Simulation summary

crystal; case; theory; remark; result
clean GaN(10-10) surface; ordered monolayer of the carboxylic acid C13H26O2 (R-COOH → RCOO* + H*, R = dodecyl, H* on a surface anion), 4.06 molecules per nm², 2 per cell; rev-vdW-DF2; not checked against measurements; "energy change per molecule on reaction of the gas with the uncoated surface (negative if energy is released) -3.95 eV; SAM formation energy per area vs the unfunctionalized surface and gas-phase precursor (favorable when negative) -16.0 eV/nm²"
clean Cu(100); ordered monolayer of the phosphonic acid C11H26NO3P (R-PO(OH)2 → RPO3H* + ½ H2, R = 11-aminoundecyl), 3.94 molecules per nm², 1 per cell; optB88-vdW on rev-vdW-DF2 geometries; not checked against measurements; energy change per molecule on reaction of the gas with the uncoated surface (negative if energy is released) -3.09 eV
clean RuO2(110) surface; ordered monolayer of the thiol C6H6S (R-SH → RS* + H*, R = phenyl, H* on a surface anion), 5.1 molecules per nm², 2 per cell; r2SCAN+rVV10 on rev-vdW-DF2 geometries; "not checked against measurements; r2SCAN+rVV10's magnetism here may be an artefact; without spin, though the layer may be magnetic"; energy change per molecule on reaction of the gas with the uncoated surface (negative if energy is released) -2.18 eV
clean Pt(111); ordered monolayer of the amine C6H7N (R-NH2 → RNH2*, R = phenyl), 3.75 molecules per nm², 1 per cell; BEEF-vdW on rev-vdW-DF2 geometries; not checked against measurements; "energy change per molecule on reaction of the gas with the uncoated surface (negative if energy is released) -0.63 eV; work function of the bare surface 5.93 eV"